Calculated properties

TaAl$_{3}$ [I4/mmm], D022 structure, under a constant hydrostatic pressure of 4 GPa, in tension along [100], other stresses relaxed, stress and strain counted from the hydrostatic state by DFT-PBEsol -> true stress in tension at 1% strain 2.29 GPa, true stress in tension at 2.5% strain 5.63 GPa, true stress in tension at 5% strain 11.0 GPa, true stress in tension at 7.5% strain 15.7 GPa, true stress in tension at 10% strain 19.5 GPa, true stress in tension at 12.5% strain 22.1 GPa
Ag_Si at the (112)[1$\bar{1}$0] symmetric tilt grain boundary in C11b MoSi$_{2}$, one solute atom per 0.82 nm² by DFT-PBEsol (remark: not checked against measurements) -> change in ideal work of separation per segregant atom, Rice-Wang thermodynamic model, segregant at its most favourable site on either fracture surface (negative if embrittling) -1.15 eV
pristine Mo(110), band of the Mo-C stretch of CH3 bonded to Mo and Si (mixed with the skeletal bend at Si bonded to three C and three Mo; one mode per cell) at the reacting site before the step F* + SiMe3* → SiMe3F (earlier: SiMe3F dissociates at its bond to F), 1.1 nm² cell by DFT-PBEsol (remark: not checked against measurements) -> infrared intensity per cell for polarization perpendicular to the surface 4.1 km/mol
reaction Ti(CH3)2Cp2* → Ti(CH3)2(Cp)* + (Cp)* on Si-terminated C54-TiSi2(111) precovered with 13.2 H per nm², 1.82 nm² cell by harmonic transition-state theory on r2SCAN+rVV10//rev-vdW-DF2 (remark: the same calculation in rev-vdW-DF2 missed its lab check on clean surfaces' barriers; the surface itself rearranges; the layer rearranges into a lower form than its reference; the layer has a lower arrangement that the search missed; counts from the reactant's rearranged layer; the top may be too high, as its layer is in a higher form than the reactant's; the search may have missed a lower arrangement of the layer; may include a further rebuilding of the surface; a lower path may have been missed; may be too fast, as any rise to the separated fragments isn't counted) -> log10 k$_{f}$(200 °C) in s⁻¹ -7.3, log10 k$_{f}$(300 °C) in s⁻¹ -3.8, log10 k$_{f}$(400 °C) in s⁻¹ -1.4
ScAl [Pm-3m], dissolved Ti, rich limits set by the pure elements or spontaneous vacancies, ignoring other compounds by RPBE on r2SCAN geometries (remark: the same calculation in r2SCAN missed its lab check; this route is in doubt) -> equilibrium E$_{a}$ for Sc-vacancy-assisted diffusion from the ground-state site, Sc-rich 3.46 eV, equilibrium E$_{a}$ for Al-vacancy-assisted diffusion from the ground-state site, Sc-rich 3.02 eV, equilibrium E$_{a}$ for Sc-vacancy-assisted diffusion from the ground-state site, Al-rich 1.58 eV, equilibrium E$_{a}$ for Al-vacancy-assisted diffusion from the ground-state site, Al-rich 4.59 eV
amorphous HfO2 on amorphous SiO2, O atom (bonded to 1 H at 0.97 Å and 2 Hf at 2.13 to 2.23 Å; bonded to the added H; 2.2 Å into the amorphous HfO2 from the interface) at interstitial H (charge +1; 1.3 Å into the amorphous HfO2 from the interface) in a stack by hybrid DFT (HSE06) (remark: one small model of the interface; includes a wider rearrangement of the stack) -> IAO partial charge on O in the ground state -0.78 e
the reaction CH3I* → CH3* + I* on Si-terminated HfSi(210) (axes b < c < a) by rev-vdW-DF2 -> C-I separation at the saddle point for the dissociating bond 2.64 Å, imaginary frequency of the transition state (magnitude, rigid slab) 321 1/cm, net Bader charge on the adsorbate in the activated complex -0.37 e, zero-point energy correction to the forward activation energy -0.06 eV
hydroxylated bixbyite In$_{2}$O$_{3}$(111) surface with a bridging OH density of 3.4 nm⁻², reaction O-H* + SnBr4 → O-SnBr3* + HBr (first ligand exchange), 1.78 nm² cell by ωB97M-V//r2SCAN+rVV10 (remark: r2SCAN+rVV10 missed its lab check on barriers; a lower path may exist; the saddle may be that of another motion) -> activation energy from an intermediate 1.94 eV, apparent barrier referenced to separated reactants -0.45 eV, barrier for the back reaction out of an intermediate 1.08 eV, E$_{a}$,overall incl. desorption (largest energy increase from any state to a later one) 2.34 eV
interstitial H in loosely packed, low-density amorphous InGaZnO$_{4}$ (5.53 g/cm³), charge +1, as a hydroxyl whose O is bonded to In at 2.09 Å, In at 2.18 Å, with the next O 2.4 Å from H by DFT (r2SCAN) (remark: a learned potential made the glass; this method's wavenumbers just missed their lab check) -> ν_O-H (harmonic) 3706 1/cm, d_O-H 0.968 Å, Bader charge of the hydrogen atom 0.58 e
Si self-diffusion along the Σ5 (210)[001] symmetric tilt grain boundary in diamond-cubic Si, charge 0 by DFT-PBEsol (remark: not checked against measurements; not relaxed in its magnetic state) -> activation energy difference relative to bulk diffusion, along the easiest direction -0.82 eV
amorphous Ga-Zn oxide (Ga:Zn = 1:5), O atom (bonded to 1 Ga and 2 Zn; 2.86 Å from the defect) at an O vacancy holding one H (charge +1; as H on metal; the missing O was bonded to 1 Ga and 3 Zn; nearest metals Zn at 1.7 Å, Zn at 2.1 Å, Zn at 2.2 Å, Ga at 3.0 Å and Zn at 3.4 Å) by HSE06 on r2SCAN geometries (remark: such values missed their lab check; a learned potential made the glass; the sign means little, as η is near 1) -> ¹⁷O quadrupolar coupling constant C_Q 2.99 MHz
α-cristobalite SiO2(101) with 4.9 single silanols per nm², band of the O-H stretch of OH bonded to Ga and Hf (one mode per cell) at the reacting site after the step Hf-O-H* + GaMe3 → Hf-O-GaMe2* + CH4 (earlier: HfCl4 binds at O-H and loses Cl as HCl, then H2O replaces the grafted group's Cl with OH, releasing HCl (three times)), 1.6 nm² cell by DFT-PBEsol (remark: not checked against measurements; the product may have lower forms) -> infrared intensity per cell for polarization perpendicular to the surface 57 km/mol
parallel bilayer of GaSe-type AlTe midway between AbbA BccB and AbbA CaaC stacking, sites lettered from the bottom, anions in capitals by DFT (LDA) (remark: not checked against measurements) -> relative stacking energy (AbbA BccB set to zero) 18.89 meV per unit cell, interlayer spacing d (between the facing atomic planes) 3.508 Å
gas-phase dissociative ionization e⁻ + MgCp(NHtBu) → MgCp + NHtBu⁺ (rearranged) + 2 e⁻ by r2SCAN-D4//ωB97X-D3(BJ) (remark: not checked against measurements) -> thermochemical reaction threshold ΔE(0 K) 8.09 eV
an O vacancy near the interface of amorphous SiO2 on β-Ga2O3(-201), 5.1 Å into the amorphous SiO2 from interface 1, total charge 0, reaction: Si-Si + a free H atom → Si• + H-Si, or a bridge of H by RPBE (remark: one path at one site in one model; not checked against measurements) -> reverse activation energy 1.19 eV
amorphous oxide with a metal composition of In:Ga:Zn = 1:2:1, Zn atom (bonded to 4 O; 3.16 Å from the defect) at an O vacancy holding two H (charge +2; as one H on metal and a hydroxyl; the missing O was bonded to 2 Ga and 1 Zn; nearest metals Ga at 1.7 Å, Zn at 2.1 Å, Ga at 2.9 Å, Ga at 3.1 Å and Zn at 3.3 Å) by DFT (r2SCAN) (remark: not checked against measurements; a learned potential made the glass; includes a lasting rearrangement of the glass; without the cell's charged background, about 0.2 eV higher per unit of positive charge; with the core hole its sign may differ) -> Zn 1s binding energy shift in the initial-state approximation, relative to the Zn mean in the pristine film 0.00 eV, initial-state Zn 1s core-level binding energy shift relative to the same atom in the defect-free structure 0.34 eV
oxygen vacancy in amorphous mixed In–Ga oxide, metal ratio In:Ga = 1:1, 180-atom sample no. 1, Fermi level at the conduction band minimum, against ½O2 by HISS (remark: a learned potential made the glass; not checked against measurements) -> E$_{form}$ (q = +2, most stable site) 2.22 eV
a Si dangling bond (backed by one Ge, one O and one Si) near the interface of HfO2/SiO2 on Si0.5Ge0.5(001) strained to Si, 0.7 Å into the Si0.5Ge0.5 from interface 1, the upper (001) face of Si0.5Ge0.5 against SiO2, total charge 0, reaction: among the atoms of Si• + H2S, a step that breaks Ge-Si, Hf-S and S-H and forms Si-H and Si-S by LC-ωPBE (remark: one path at one site in one model; not checked against measurements) -> energy of the initial state with respect to the neutral dangling bond plus free H$_{2}$S -0.79 eV, E$_{FS}$ relative to neutral DB + H$_{2}$S(g) -0.42 eV
NaCl-type ZnO with 16.7% Na and 16.7% Ga substitution on the cation sublattice, stress-free, one quasi-random Zn32Na8Ga8O48 cell by r2SCAN+rVV10 -> effective number of nearest neighbors of O 5.6, mean bond length of oxygen atoms 2.113 Å
Al(C$_{2}$H$_{5}$)$_{3}$ on dmap-precovered Al/Ni-terminated NiAl(110) (2.4 dmap/nm²), 1.64 nm² cell, dmap: 1-dimethylamino-2-propoxide by optB88-vdW//rev-vdW-DF2 (remark: the same calculation in rev-vdW-DF2 missed its lab check on clean surfaces; it may split as it lands; the layer has a lower arrangement that the search missed) -> adsorption energy ΔE$_{ads}$ (exothermic negative) -0.78 eV
O at the Σ19 symmetric tilt grain boundary of bcc W with boundary plane (116) and tilt axis [1$\bar{1}$0], one solute atom per 0.62 nm² by DFT (r2SCAN) (remark: this method missed its lab check) -> solute trapping energy at the most stable trap site relative to an interstitial site in bulk W, negative if trapped -3.62 eV
PtAl2 [Fm-3m], fluorite-type structure, under a constant hydrostatic pressure of 8 GPa, in tension along [100], other stresses relaxed, stress and strain counted from the hydrostatic state by RPBE (remark: past the first instability in r2SCAN) -> true stress in tension at 55% strain 40.5 GPa, true stress in tension at 57.5% strain 40.4 GPa, true stress in tension at 60% strain 40.0 GPa, true stress in tension at 62.5% strain 39.4 GPa
substrate-free Hf$_{0.5}$Zr$_{0.5}$O$_{2}$ film 6 cation layers thick, cut parallel to the (101) plane of the tetragonal P42/nmc crystal, indexed on a 3.6 × 3.6 × 5.2 Å cell, Hf and Zr in alternate planes, bare, doped with 1 La for Hf and 1 F for O per 45 Å² cell, dopants in the second cation layer by PBEsol on r2SCAN+rVV10 geometries (remark: the same calculation in r2SCAN+rVV10 missed its lab check; includes a move of the F to the surface; the doped film is only metastable with the dopants in the middle) -> seg. energy w.r.t. mid-film (negative means favorable) -0.286 eV per La
amorphous oxide with a metal composition of In:Ga:Zn = 2:1:3, O atom (bonded to 1 Ga and 2 Zn at 1.84 to 1.96 Å), defect-free, quenched sample 7 by DFT (r2SCAN) (remark: such values missed their lab check; a learned potential made the glass) -> ¹⁷O quadrupolar coupling constant C_Q 4.47 MHz, EFG asymmetry parameter η 0.64